Task: estimate the transition-state theory on r2SCAN+rVV10 result for the reaction C8H11O3Si* + H2O → C8H12O3Si + OH* at a full inhibitor layer of trimethoxy(phenyl)silane (bound by SiPh(OMe)3 + H* → SiC8H11O2* + CH4O; 2.5 per nm²) on amorphous HfO₂ surface bearing 6.7 OH groups per nm² (A = 1.19 nm², P = 10 Pa) (remark: this method missed its lab check on layers' densities and losses; a higher saddle may lie on the way; an unconfirmed saddle; one patch of a glass that a learned potential made; the loss may only thin the layer; with estimated vibrations).
Answer: log10(r_net / s⁻¹) per site at 150 °C, competing reactions neglected -3.2, log10(r_net / s⁻¹) per site at 250 °C, competing reactions neglected -2.4, log10(r_net / s⁻¹) per site at 350 °C, competing reactions neglected -1.9 and log10(r_net / s⁻¹) per site at 450 °C, competing reactions neglected -1.4

Task: estimate the transition-state theory on HSE06-D3(BJ)//r2SCAN+rVV10 result for the reaction Si-H* + RuO4 → Si-(RuO4·H)* on SiO₂(101) (α-cristobalite, 4.9 Si-H/nm²) (A = 1.63 nm², P = 10 Pa) (remark: r2SCAN+rVV10 missed its lab check on sticking probabilities; a lower, reacted state exists).
Answer: log10(r_net / s⁻¹) per site at 150 °C, competing reactions neglected 0.1, log10(r_net / s⁻¹) per site at 250 °C, competing reactions neglected 0.3, log10(r_net / s⁻¹) per site at 350 °C, competing reactions neglected 0.4 and log10(r_net / s⁻¹) per site at 450 °C, competing reactions neglected 0.5

Q: What does transition-state theory on r2SCAN+rVV10 give for the reaction [CH3O]* + Ru(PhEt)(Et-chd) → [CH3O]Ru(PhEt)* + Et-chd (Ru(PhEt)(Et-chd) = (1-ethyl-1,4-cyclohexadiene)(ethylbenzene)ruthenium) at a full inhibitor layer of trimethoxy(propyl)silane (bound by Si(nPr)(OMe)3 → SiC5H13O2* + CH3O*; 1.7 per nm²) on bare TiN(100) (1.78 nm² cell, gas at 10 Pa) (remark: not checked against measurements; a spectator ligand has slipped on or left its metal; the separated products may be too high; with estimated vibrations)?
A: The Arrhenius-form activation energy for release of the gaseous product from the surface at 250 °C is 0.70 eV, the log10 of the frequency factor for desorption of the gaseous product in s⁻¹ at 250 °C is 18.7 and the lg(k_des/s⁻¹) for gaseous product desorption, T = 250 °C is 11.9.

Q: What does transition-state theory on optB88-vdW//r2SCAN+rVV10 give for MoO2Cl2 adsorbed on tungsten (110) surface with an ordered (2×1) oxygen adlayer in three-fold hollows at half-monolayer coverage (A = 1.13 nm², P = 10 Pa) (remark: not checked against measurements; a bond of the adsorbed molecule is much longer than in the gas)?
A: The log10(equilibrium coverage) of the molecularly adsorbed species at 250 °C, as a fraction of sites and with reactions neglected is 0.0.

Task: estimate the optB88-vdW//r2SCAN+rVV10 result for the reaction MoO2Cl2 → MoOCl2* + O* at a full inhibitor layer of hexanethiol (bound by HexSH → C6H13S* + ½ H2; 5.9 per nm²), less one molecule per cell, on clean molybdenum (110) surface (1.54 nm² supercell) (remark: not checked against measurements; the inhibitors move aside, over an unknown barrier; the reference layer relaxed to a lower form).
Answer: ΔEr for forming the adsorbed products from the non-interacting reactants -3.67 eV

Q: What does r2SCAN+rVV10 give for the reaction Ru(PhEt)(Et-chd·H)* + H2 → RuH(PhEt)(Et-chd·H)* + H* (with that H on an atom that held the fragment) on β-Si3N4(0001) with 6.0 OH and 6.0 NH per nm², carrying the product of O-H* + Ru(PhEt)(Et-chd) → O-Ru(PhEt)(Et-chd·H)* (1.50 nm² cell) (remark: a product has no bond to the surface, and might desorb; other bonds change too; the slab has a lower form)?
A: The r(H–O) for the bond formed, product structure is 0.99 Å and the r(Ru–H) for the bond formed, product structure is 1.59 Å.

Q: What does transition-state theory on r2SCAN+rVV10 give for RuO4 adsorbed on a full inhibitor layer of (dimethylamino)dimethyl(octyl)silane (bound by SiMe2(nOct)(NMe2) → SiC12H28N* + ½ H2; 1.9 per nm²) on bare Ru(0001) (1.57 nm² cell, gas at 10 Pa) (remark: not checked against measurements; the adsorbed precursor is ionized, so this holds only at about one per cell; the inhibitors move aside, over an unknown barrier; with estimated vibrations)?
A: The log10(equilibrium coverage) of the molecularly adsorbed species at 250 °C, as a fraction of sites and with reactions neglected is -0.9.

Q: What does transition-state theory on r2SCAN+rVV10 give for tetrakis(dimethylamido)hafnium adsorbed on a full inhibitor layer of aniline (bound by aniline → C6H6N* + ½ H2; 3.7 per nm²) on bare Cu(110) (1.08 nm² cell) (remark: not checked against measurements; with estimated vibrations)?
A: The activation energy for molecular desorption from the Arrhenius equation at 250 °C is 0.68 eV, the log10(ν_des / s⁻¹) for desorption of the intact molecule at 250 °C is 19.1, the log10[k_des,mol (s⁻¹)] at 150 °C is 11.0 and the log10[k_des,mol (s⁻¹)] at 250 °C is 12.5.

Q: What does HSE06-D3(BJ)//r2SCAN+rVV10 give for the reaction O-H* + MoCl5 → O-MoCl4* + HCl at a full inhibitor layer of phenylphosphonic acid (bound by PhPO3H2 + OH* → PC6H6O3* + H2O; 3.6 per nm²) on amorphous Al2O3 with 7.2 OH per nm² (1.11 nm² cell) (remark: not checked against measurements; one patch of a glass that a learned potential made; other bonds change too; the slab has a lower form)?
A: The ΔEr for forming the adsorbed products from the non-interacting reactants is 1.75 eV and the overall reaction energy, separated reactants to separated products is 1.80 eV.